Rb3Cu8Se6 (space group C2/m), structure optimized with r2SCAN, axes chosen so that a > c > b / PBEsol + Boltzmann transport with a constant mean free path (remark: not checked against measurements) / transverse orbital magnetoresistance Δρ/ρ (averaged over three axes, with field times mean free path at 100 T nm): 2.5 % / transverse orbital magnetoresistance Δρ/ρ (averaged over three axes, with field times mean free path at 1000 T nm): 60 % / longitudinal orbital magnetoresistance Δρ/ρ (averaged over three axes, with field times mean free path at 100 T nm): 2.0 % / longitudinal orbital magnetoresistance Δρ/ρ (averaged over three axes, with field times mean free path at 1000 T nm): 42 %
two-atom system of uncharged La and Ir in free space, state: lowest found, energy reference: free atoms / scalar-relativistic LDA (remark: not checked against measurements) / interaction energy (0.4 Å apart): 9032.6 eV / interaction energy (0.45 Å apart): 6291.9 eV / interaction energy (0.5 Å apart): 4531.5 eV / interaction energy (0.6 Å apart): 2491.5 eV / interaction energy (0.7 Å apart): 1419.8 eV / interaction energy (0.8 Å apart): 844.0 eV
bixbyite indium oxide, F in an interstitial position (F_i), N_defect = 1e20 cm^-3, charge state -1, free-carrier scattering omitted / PBEsol (partly with r2SCAN force constants) + T-matrix and Boltzmann transport (remark: the same calculation in r2SCAN missed its lab check on dopants that give free carriers; the defect's scattering is probably a little low) / mean phonon-defect scattering rate (0.5 THz): 0.032 ns⁻¹ / mean phonon-defect scattering rate (1 THz): 0.43 ns⁻¹ / mean phonon-defect scattering rate (1.5 THz): 1.8 ns⁻¹ / mean phonon-defect scattering rate (2 THz): 5.1 ns⁻¹ / mean phonon-defect scattering rate (3 THz): 21 ns⁻¹ / mean phonon-defect scattering rate (4 THz): 29 ns⁻¹
bare Si(100), with buckled dimers (p(2×2)), surface Si atom (bonded to 3 Si, and to C of the adsorbate; 0.3 Å below the adsorbate-free surface's top heavy atom) beside reacted AlHMe2 (split into CH4Al (on Si) and CH3 (on Si)), coverage 0.85 per nm² / PBEsol ΔSCF on r2SCAN+rVV10 geometries (remark: its lab check passed, but had no case like this; other products may be lower) / core-level Si 2p3/2 binding energy (from the vacuum level of the adsorbate-free surface, calibrated to one measured line): 104.25 eV / core-level Si 2p3/2 binding-energy shift (relative to the substrate's own line): -0.09 eV
vacant Si site near the interface between a SiO2 overlayer and Si0.75Ge0.25(001) constrained to the in-plane lattice of Si, depth in Si0.75Ge0.25 = 4.8 Å relative to interface 2, first-shell neighbours 1×Ge, 3×Si / HSE06 (remark: one site in one model; one charge is only metastable; a nearby site is lower; a lower state of another sort isn't counted; this method missed its lab check) / transition level above valence band of Si0.75Ge0.25 (+1/0): -0.16 eV / transition level below conduction band of Si0.75Ge0.25 (+1/0): 1.07 eV / transition level above valence band of amorphous SiO2 (+1/0): 4.24 eV / transition level below conduction band of amorphous SiO2 (+1/0): 3.23 eV
vanadium on Mo's site beside a vacancy of Te in free-standing monolayer 2H-MoTe2 / rev-vdW-DF2 (remark: its spin or shape changed in this method; such values missed their lab check) / transition level above valence band (-1/-2): 1.25 eV / transition level below conduction band (-1/-2): -0.14 eV / transition level relative to the vacuum level (-1/-2): -3.83 eV
Ruddlesden-Popper Sr4Ti3O10, (001) film at -3% biaxial strain, space group Cmce, the ideal Ruddlesden-Popper cell's axes a ≤ b, single domain at 0 K and fixed strain / PBEsol (remark: the same calculation in r2SCAN+rVV10 missed its lab check; the Ruddlesden-Popper cell can't hold tilts that may lower it) / mean static permittivity: 71.0 / static permittivity normal to the film: 67.9 / static permittivity along a: 72.5 / static permittivity along b: 72.5 / static permittivity along c: 67.9
BH2OC(CH3)(CHC(CH3)(O)) adsorbed on Rh(211) / r2SCAN+rVV10//rev-vdW-DF2 (remark: the same calculation in rev-vdW-DF2 missed its lab check; some starts fell apart, so it may be short-lived; the slab's lower magnetic state isn't used) / adsorption energy (negative if bound): -3.22 eV / formation energy (against BH3(g), H2O(g), CH4(g) and H2(g)): 1.04 eV
Ta2Si (space group I4/mcm), Si vacancy / r2SCAN / relaxation volume (192-site supercell): -6.4 Å³ / distance from the vacant site to the nearest Si atom: 2.49 Å
amorphous phase of In-Ga-Zn-O with 3:1:2 cation stoichiometry, In atom (bonded to 5 O at 2.04 to 2.18 Å), quenched sample no. 5, free of defects / r2SCAN (remark: such values missed their lab check, which had only other elements; a learned potential made the glass) / quadrupole coupling C_Q of ¹¹⁵In: -187 MHz / field-gradient asymmetry η: 0.29
InGaZnO4 (IGZO) (space group P2/m), Si at the Ga position neighboring a Zn-on-Ga antisite defect (SiGa–ZnGa), ordered cations, ground-state configuration in each charge state / DD-r2SCAN (remark: not checked against measurements) / lowest principal value of the elastic dipole (positive if it expands the crystal) (charge 0): -2.9 eV / middle principal value of the elastic dipole (positive if it expands the crystal) (charge 0): -2.1 eV / highest principal value of the elastic dipole (positive if it expands the crystal) (charge 0): 3.2 eV
gaseous Mo(PF3)4, name: tetrakis(trifluorophosphine)molybdenum / ωB97X-D3(BJ) / zero-point energy: 1.194 eV
thermal ALD of ruthenium films on Ru(0001) from the trimethylenemethane complex Ru(tmm)(CO)3 with O2 as the second reactant, doses: 10 Pa for 2 s then 100 Pa for 10 s, with 5 s purges, tmm: trimethylenemethane / a mean-field microkinetic model on r2SCAN+rVV10//rev-vdW-DF2 (worse than guessing on published processes) (remark: this model missed its lab check; the model has no sink for the precursor's carbon, so any that stays limits growth; self-limited growth) / net Ru growth per cycle (200 °C): 3.7 atoms/nm² / net Ru growth per cycle (300 °C): 4.0 atoms/nm² / net Ru growth per cycle (400 °C): 5.0 atoms/nm²
Hf(OiPr)4 adsorbed on β-Si3N4(0001) with 6.0 NH2 and 6.0 NH per nm², molecular adsorption, coverage 0.67 nm⁻² / RPBE-D3//r2SCAN+rVV10 (remark: not checked against measurements; counts from the monomer, though the vapour can be largely dimers) / adsorption energy (negative if bound): -1.40 eV
clean (100) surface of MgO, C atom (bonded to 3 H and O) of intact adsorbed MeOH, at a coverage of 0.71/nm² / PBEsol ΔSCF on r2SCAN+rVV10 geometries / core-level C 1s binding energy (from the vacuum level of the adsorbate-free surface, calibrated to one measured line): 291.29 eV
Cr(C2H6O7P2)(H2O)4⁺ (aq), octahedral, quartet, ligand bound by 2 phosphoryl O, protonated at alcohol O and phosphoryl O ×2; ligand, in any protonation state: 1-hydroxyethane-1,1-diphosphonate / B3LYP-D4/C-PCM with no outer waters / O-H bond length of the most positive H: 0.973 Å / zero-point energy: 553.2 kJ/mol / coordination number of Cr: 6